First-principles data

Calculations on an O atom (bonded to 2 In and 2 Zn; 3.19 Å from the defect) at an O vacancy holding two H (charge 0; as two H on metals; the missing O was bonded to 3 In; nearest metals In at 2.0 Å, In at 2.3 Å, In at 2.8 Å, Zn at 3.5 Å and Zn at 3.6 Å) in amorphous oxide of In and Zn in the atomic ratio 1:5 with HSE06 on r2SCAN geometries (remark: such values missed their lab check; a learned potential made the glass) yield a ¹⁷O quadrupole coupling C_Q (eQV_zz/h) of 1.90 MHz.
With harmonic transition-state theory on r2SCAN+rVV10//rev-vdW-DF2, we obtain for SiH₃I* dissociation to SiH₃* + I* on Si-terminated RhSi(011), a MnP-type structure indexed with b < a < c (remark: the same calculation in rev-vdW-DF2 missed its lab check on barriers; no saddle was found on the path) a log10 of the reverse rate constant in s⁻¹ at 300 °C, per site at unit coverages of 0.9 and a log10 γ at 300 °C, γ = reaction probability per gas-surface collision of 0.0.